DFT results

1. BiSbTe3 in P2/m, Sc on Bi's site, an ordered alloy: DFT-HSE06 minimum Sc–Te interatomic distance in charge state 0 2.94 angstrom, displacement of Sc from the lattice site in charge state 0 0.23 angstrom
2. rhombohedral Sb2Te3 in R-3m, Sc on Sb's site: DD-RSH-CAM minimum Sc–Te interatomic distance in charge state 0 2.94 angstrom, displacement of Sc from the lattice site in charge state 0 0.21 angstrom